Calculations on an O atom (bonded to 2 In and 1 Ga; 3.50 Å from the defect) at an O vacancy (charge +2; the missing O was bonded to 2 Ga and 1 Zn; nearest metals Zn at 2.0 Å, Ga at 2.3 Å, Ga at 2.6 Å, In at 3.0 Å and Ga at 3.7 Å) in amorphous InGaZnO_x (In/Ga/Zn molar ratio 1/4/1) with r2SCAN (remark: not checked against measurements; a learned potential made the glass; includes a lasting rearrangement of the glass; without the cell's charged background, about 0.2 eV higher per unit of positive charge; with the core hole its sign may differ) yield an O 1s binding energy shift in the initial-state approximation, relative to the O mean in the pristine film of 0.12 eV and an initial-state chemical shift of the O 1s XPS binding energy from the same atom's defect-free value of -0.14 eV.